At the r2SCAN level, the 4H polytype of SiC (P6₃mc) with beryllium substituted for 6.25% of its carbon atoms (3.0×10²¹ dopants per cm³) (periodic array of neutral dopants, site beside 4 Si (quasi-cubic), at the undoped r2SCAN lattice, site symmetry 3m) (remark: not checked against measurements; another form is close in energy, and other methods may prefer it) shows a c-axis strain εc for an unconstrained cell of 1.812 %, a lattice strain perpendicular to the c axis upon cell relaxation of 0.475 %, a dopant lattice expansion coefficient β = (Δa/a)/N of 3.04 Å^3 and a calculated change in Eg due only to the lattice strain from the dopants of -0.066 eV. At the r2SCAN level, Zn2SnO4 (P4122) containing 7.7×10²⁰ cm⁻³ substitutional H on O sites (1.56% site fraction) (periodic array of neutral dopants, site beside 3 Zn and 1 Sn, at the undoped r2SCAN lattice, site symmetry 1) (remark: not checked against measurements) shows a c-axis strain εc for an unconstrained cell of 0.287 %, a lattice strain perpendicular to the c axis upon cell relaxation of 0.066 %, a dopant lattice expansion coefficient β = (Δa/a)/N of 1.81 Å^3 and a calculated change in Eg due only to the lattice strain from the dopants of -0.022 eV.